DFT results

HSE06 gives interstitial H in amorphous In2O3 (in cells of 150 atoms) (mean over sites) (remark: a learned potential made the glass; probably too shallow; leaves out levels buried in the valence band, so may be too shallow) a filled Kohn-Sham level of H relative to the conduction band minimum (charge -1) of -1.42 eV.
HSE06 gives amorphous indium yttrium oxide (In:Y = 5:1 in atomic ratio) with interstitial hydrogen (site mean) (remark: a learned potential made the glass; probably too shallow; leaves out levels buried in the valence band, so may be too shallow) a filled Kohn-Sham level of H relative to the conduction band minimum (charge -1) of -1.92 eV.